First-principles data

aqueous reaction in which the HO$_{2}$⁻ anion oxidizes the silicon–germanium bond of the SiGe model cluster SiH$_{2}$(GeH$_{3}$)-GeH$_{3}$, explicit solvation by 4 extra waters, 1 molar etchant, oxidation in more than one elementary step
functional: ωB97M-V/C-PCM//B3LYP-D4
remark: this method missed its lab check; the change with temperature is unreliable; ωB97M-V's barriers for Ge and SiGe are far above those from measured etch rates
log10 of the Eyring rate per bond in s⁻¹ (80 °C, 1 mol/L of etchant): 5.7

Ru (No. 194), random distribution of Co on the Ru sublattice, concentration of 3.1 per 100 lattice sites, magnetic moments initialized parallel, no lattice vibrations, isotropic average
functional: PBEsol + Kubo-Greenwood
remark: functionals differ widely on it
residual resistivity of one spin channel alone (spin parallel to the starting moments): 6.9 μΩ cm
residual resistivity of one spin channel alone (spin antiparallel to the starting moments): 5.7 μΩ cm

surface-hydroxylated (0001) α-Al$_{2}$O$_{3}$ (areal density of bridging OH = 15.3 nm⁻²), C atom (in a molecule with no bond to the surface; bonded to 3 H and C) of intact adsorbed SiMe3(OEt), adsorbate coverage of 0.73 per nm²
functional: r²SCAN on r²SCAN+rVV10 geometries
Bader charge of C (ground state): -0.03 e
Bader charge of C (with the core hole, counting its charge): -1.12 e
adsorbate's gain of Bader electrons with the core hole (which overstates the charge transfer): 0.06

an extra Ar atom in amorphous Ti35Si22N43, in one cell, at the most stable site, with nearby atoms Ti 2.62, N 2.65, Si 2.72, N 2.75, N 2.77, Ti 2.99, Ti 3.00, N 3.01, Ti 3.10, Ti 3.26 Å away
functional: r2SCAN
remark: a most stable site has a host atom moved to another place, and a lower one may have been missed; a learned potential made the glass
vibrational frequency of Ar in the fixed host (lowest of three modes): 110 cm⁻¹
vibrational frequency of Ar in the fixed host (middle of three modes): 208 cm⁻¹
vibrational frequency of Ar in the fixed host (highest of three modes): 256 cm⁻¹

gaseous Al(iBu)Cl2, name: dichloro(isobutyl)aluminium
functional: binary-encounter-Bethe (BEB) theory on G0W0 levels//ωB97X-D3(BJ)
remark: not checked against measurements
total electron-impact ionization cross section at 12 eV: 0.212 Å²
total electron-impact ionization cross section at 15 eV: 2.56 Å²
total electron-impact ionization cross section at 20 eV: 7.69 Å²
total electron-impact ionization cross section at 30 eV: 14.7 Å²
total electron-impact ionization cross section at 50 eV: 20.2 Å²
total electron-impact ionization cross section at 70 eV: 21.0 Å²

dissociation of ZrI* into Zr* and I* on the Al-terminated ZrAl$_{3}$(110) surface of the D0₂₃ phase
functional: optB88-vdW//rev-vdW-DF2
remark: this method puts whole depositions too far uphill
reaction energy (each species adsorbed separately): 0.66 eV

hydroxylated m-ZrO$_{2}$(001) (7.5 bridging OH nm⁻²) after exchange of 0.9 OH nm⁻² for F, 1.07 nm² surface cell
functional: r²SCAN+rVV10
mean Bader charge (added F bonded to 2 Zr): -0.77 e
mean F-Zr bond length (added F bonded to 2 Zr): 2.151 Å

step Al(CH$_{3}$)(ad) + H(ad) → CH$_{4}$(ad) + Al(ad) on the Rh (100) facet
functional: harmonic transition-state theory on optB88-vdW//rev-vdW-DF2
remark: the same calculation in rev-vdW-DF2 missed its lab check on barriers
log10 of the forward rate constant in s⁻¹ (200 °C, per site at unit coverages): -2.9
log10 of the forward rate constant in s⁻¹ (300 °C, per site at unit coverages): -0.2
log10 of the forward rate constant in s⁻¹ (400 °C, per site at unit coverages): 1.7
log10 of the backward rate constant in s⁻¹ (300 °C, per site at unit coverages): 2.0

aqueous cleavage of the Si-O bond of Si-OH at a corner of the cage Si4O6, whose other corners bear H (a cluster model of SiO2) by water (helped by H3PO4), 1 M etchant, 3 more waters treated explicitly, associative channel
functional: PBE0-D3(BJ)/SMD//B3LYP-D4
remark: this method missed its lab check; the change with temperature is unreliable; a structure keeps a stray imaginary mode
log10 of the Eyring rate per bond in s⁻¹ (80 °C, 1 mol/L of etchant): 3.4
log10 of the Eyring rate per bond in s⁻¹ (160 °C, 1 mol/L of etchant): 3.2

second transition state of NH$_{3}$-aided water attack on the SiGe model cluster Ge(SiH$_{3}$)$_{3}$-SiH$_{3}$ in aqueous solution (Ge–Si cleavage pathway), 3 further explicit waters, etchant at 1 mol/L, direct path with no adduct; at this point: H transfer
functional: ωB97M-V/SMD//B3LYP-D4
intrinsic atomic orbital charge on the central Ge: 0.30 e
intrinsic atomic orbital charge on the leaving Si: 0.02 e

reaction Co(iPr-amd)2* → Co(CH3CH(CH3)NC(CH2)NCH(CH3)CH3)(iPr-amd)* + H* on Si-terminated CoSi2(111) precovered with 2.0 N(CH3)2 per nm², 1.49 nm² cell, iPr-amd: N,N'-diisopropylacetamidinate
functional: RPBE//rev-vdW-DF2
remark: may be bound too weakly, as this method favours another spin; the reactant is unbound in this method, so this means little
activation barrier from the adsorbed reactant: 2.18 eV

free-standing HfO$_{2}$ slab (parent phase: antipolar orthorhombic Pbca, orientation: (010), cation layers: 6), orientation given for a 10.0 × 5.2 × 5.0 Å bulk cell, each surface with 2 NH in place of 2 O per 50 Å²
functional: PBEsol on r²SCAN+rVV10 geometries
remark: not checked against measurements
surface energy (mean of both faces, relative to the crystal and free NH3 and H2O at 0 K): 2.30 J/m²
energy relative to the bulk monoclinic (P21/c) phase and free NH3 and H2O at 0 K: 643.5 meV per cation
energy of the crystal that it was cut from relative to the bulk monoclinic (P21/c) phase: 42.3 meV per cation